Computed values

- Li$_{2}$PtGa (space group F$\bar{4}$3m), monocrystalline with (111) top facet, current flow along [10$\bar{1}$], zero surface specularity: r2SCAN + a Boltzmann size-effect model (remark: not checked against measurements; its bulk resistivity comes from a calculation that missed its lab check) thin-film resistivity at 295 K (5 nm thick) 16.0 μΩ cm, thin-film resistivity at 295 K (10 nm thick) 12.3 μΩ cm, thin-film resistivity at 295 K (20 nm thick) 10.4 μΩ cm
- Ca2MgPt2 (space group Immm), (100) top surface, current along [010], single crystal with fully diffuse surfaces: r2SCAN + a Boltzmann size-effect model (remark: not checked against measurements; its bulk resistivity comes from a calculation that missed its lab check) thin-film resistivity at 295 K (5 nm thick) 16.9 μΩ cm, thin-film resistivity at 295 K (10 nm thick) 13.1 μΩ cm, thin-film resistivity at 295 K (20 nm thick) 10.9 μΩ cm
- YCu$_{2}$Si$_{2}$ (space group I4/mmm), monocrystalline with (111) top facet, current flow along [1$\bar{1}$0], zero surface specularity: r2SCAN + a Boltzmann size-effect model (remark: not checked against measurements; its bulk resistivity comes from a calculation that missed its lab check) thin-film resistivity at 295 K (5 nm thick) 22.1 μΩ cm, thin-film resistivity at 295 K (10 nm thick) 16.3 μΩ cm, thin-film resistivity at 295 K (20 nm thick) 13.1 μΩ cm
- fluorite-type AuGa$_{2}$, monocrystalline with (110) top facet, current flow in the plane of that facet and normal to [1$\bar{1}$0], zero surface specularity: r2SCAN + a Boltzmann size-effect model (remark: not checked against measurements; its bulk resistivity comes from a calculation that missed its lab check) thin-film resistivity at 295 K (5 nm thick) 18.6 μΩ cm, thin-film resistivity at 295 K (10 nm thick) 14.7 μΩ cm, thin-film resistivity at 295 K (20 nm thick) 12.5 μΩ cm